| formula | symmetry | case | method | remark | result |
|---|---|---|---|---|---|
| YSc<sub>2</sub>Cu (110) surface | Cmcm | 4.2 Å slab | vdW-DF2 | - | vacuum work function 2.21 eV |
| Sc<sub>3</sub>Ru<sub>2</sub>Al (101) surface | P4/mmm | 9.2 Å slab | hybrid DFT (HSE06) | doubtful: it includes the strain energy of another functional's geometry | surface energy σ 2.11 J m⁻² |
| Sc<sub>4</sub>IrCu<sub>2</sub>Zn (10-10) surface | R-3m | 6.6 Å slab | DFT (r2SCAN) | - | average distance from each atom to its closest neighbor 2.663 Å; film thickness measured between the outermost atomic centers 5.357 Å; minimum nearest-neighbour distance 2.526 Å |
| SiGeC2 | Pmn21 | - | DFT (r2SCAN) | - | longitudinal wave velocity of the polycrystalline aggregate 9.306 km/s; speed of sound (shear waves, polycrystal) 5.692 km/s; Debye temperature derived from elastic moduli 826.2 K |
| Zr<sub>4</sub>Nb<sub>2</sub>Fe<sub>3</sub>Zn<sub>3</sub> | C2/m | - | SevenNet-0 (machine-learned potential) | - | formation enthalpy -0.19 eV per atom |
| BaPt<sub>2</sub>CuGa<sub>4</sub> | R-3m | neutral O<sub>i</sub> center, 32-atom cell, chemical potentials of the pure elements | vdW-DF2 | doubtful: it includes the strain energy of another functional's geometry | E<sub>f</sub> -3.52 eV |
| HfZrVSe<sub>6</sub> | R3 | - | r2SCAN+D3(BJ)-ATM | - | net magnetic moment μ 0.13 μB per atom |
| Fe<sub>2</sub>Co<sub>3</sub>PtNi<sub>2</sub> | Cmmm | - | AM05+SOC | - | net magnetic moment μ 1.51 μB per atom |